formula & symmetry & case & theory & result \\
\hline
ThPdLa2O6 & P4/mmm, #123 & - & HSE06 & calculated band gap 0.59 eV \\
YRhB2O6 & R-3, #148 & - & r²SCAN, quasi-harmonic to first order & mean linear thermal expansion coefficient at 300 K from r2SCAN 3.3 ppm/°C; linear thermal expansivity α averaged from 300 K to 1000 K using the r2SCAN meta-GGA 4.6 ppm/°C; Grüneisen γ (300 K, r²SCAN) 0.68; isochoric temperature derivative of pressure at 300 K from r2SCAN 1.68 MPa/K \\
ScLaSi2O4N2 & C2/c, #15 & - & HSE06 & volume per atom 12.0 Å^3/atom \\
delta-TiH2 & Fm-3m & (111) surface & r²SCAN & surface energy 1.34 J m-2 \\